CaSe2 (calcium selenide) in I4/mcm, at T = 600 K by DFT (r2SCAN) -> wavenumber below which modes carry 50% of the heat in a polycrystal with 100 nm grains 68 cm-1, wavenumber below which modes carry 90% of the heat in a polycrystal with 100 nm grains 133 cm-1
Ru2Ge3 in P-4c2, electrons by r2SCAN + spin-orbit coupling (remark: The undoped crystal's own electrons and holes change the coefficient by 10 μV/K or more up to 10¹⁹ per cm³ at 600 K and up to 10²⁰ at 900 K, and the second set's often at heavier doping and lower temperature too. Those values, of which some even have their sign reversed, hang on the gap, and on giving electrons and holes the same relaxation time. HSE06 gives these bands a gap of 0.78 eV) -> Seebeck coefficient S at T = 600 K and doping concentration 1e+18 cm⁻³ 174 μV/K, Seebeck coefficient S at T = 600 K and doping concentration 1e+19 cm⁻³ -473 μV/K, Seebeck coefficient S at T = 600 K and doping concentration 1e+20 cm⁻³ -359 μV/K, Seebeck coefficient S at T = 600 K and doping concentration 1e+21 cm⁻³ -173 μV/K
AlCr5Se8 (aluminum chromium selenide) in F-43m by r2SCAN and HSE06 (remark: signs depend on the cell's orientation) -> piezoelectric stress constant (e14) -0.07 C/m2
iron metagermanate clinopyroxene in C2/c by r2SCAN+U and HSE06 -> high-frequency dielectric constant 3.65, lattice contribution to the static dielectric constant 5.19, refractive index 1.91, birefringence Δn 0.053, sub-gap reflectivity R 0.098, αel 6.42 Å³ per formula unit